DFT results

1. Li5Nb2O8 in P1, #1: r2SCAN meta-GGA shear modulus 36 GPa, E 92 GPa
2. LiMn2In (110) surface in F-43m, #216: r2SCAN meta-GGA electron work function 4.14 eV
3. HgMoS2 in R3m, #160: r2SCAN+rVV10 volume 20.1 Å³/atom
4. CrVO3 in Ibca, #73: r2SCAN+U shear modulus 96 GPa, E 251 GPa
5. GeRu2O5 in P63/mmc: r2SCAN meta-GGA (remark: the magnetic order is undecided) maximum local magnetic moment 0.70 Bohr magnetons, net magnetization 0.26 T, absolute DOS spin polarization at E_F 100 %, lowest energy among non-FM spin configurations, referenced to FM 0.0 meV per magnetic atom
6. CuGaSi2N4 in Pc: r2SCAN meta-GGA density 5.04 g cm⁻³, E_coh 5.23 eV per atom
7. Ba2SmMgN3 in Cm: r2SCAN meta-GGA density 5.77 g cm⁻³, energy above the lowest-energy combination of other phases 94 meV/atom
8. Ti5O7 (401) surface in C2/m, #12: r2SCAN meta-GGA surface energy 1.12 J m-2